Simulation summary

TbAg3(CN)6·3H2O (space group P63/mcm); r2SCAN+rVV10; O–H nearest-neighbor distance 0.97 angstrom; C–N nearest-neighbor distance 1.16 angstrom; Ag–C nearest-neighbor distance 2.04 angstrom; Tb–O nearest-neighbor distance 2.36 angstrom
tetragonal RuPt₃ (space group P4/nmm); r2SCAN; nearest-neighbour spacing d(Ru–Ru) 2.60 angstrom; nearest-neighbour spacing d(Pt–Pt) 2.74 angstrom
monoclinic Cs₃Y₂PaS₆ (space group C2/m); r2SCAN+rVV10; Pa–S nearest-neighbor distance 2.77 angstrom; Y–S nearest-neighbor distance 2.78 angstrom; Cs–S nearest-neighbor distance 3.45 angstrom
monoclinic CsYTiSe₄ (space group P2₁/m); r2SCAN+rVV10; Ti–Se nearest-neighbor distance 2.33 angstrom; Y–Se nearest-neighbor distance 2.89 angstrom; Cs–Se nearest-neighbor distance 3.46 angstrom